Simulation summary

1. monoclinic BiGaO3 in No. 8: SevenNet-0+D3(BJ) (machine-learned potential) lowest Γ-point phonon frequency excluding acoustic modes (imaginary reported as negative) 58.18 cm^-1